DFT results

BaPb2Ti2O7 in R32 was studied in r2SCAN meta-GGA, where its nearest neighbours (Ti–O) equals 1.81 Å, its nearest neighbours (Pb–O) equals 2.23 Å and its nearest neighbours (Ba–O) equals 2.75 Å.
Within r2SCAN+rVV10, Bi4Ca2Sb in I4/mmm is found to have a nearest neighbours (Bi–Bi) of 3.38 Å and a nearest neighbours (Ca–Sb) of 3.38 Å.
ZrCo2Al5 in I4/mmm was studied in r2SCAN meta-GGA, where its mean interband ε2 from 800 to 2500 nm equals 28.
Within r2SCAN+rVV10, Ba3BiN in Pm-3m is found to have a field gradient Vzz (Ba) of -32.2 ×10²¹ V/m², a field gradient's asymmetry (Ba) of 0.00, a quadrupole coupling size (Ba) of 184 MHz, a highest NQR line (Ba) of 91.8 MHz, a field gradient Vzz (Bi) of 0.00 ×10²¹ V/m² and a field gradient Vzz (N) of 0.00 ×10²¹ V/m².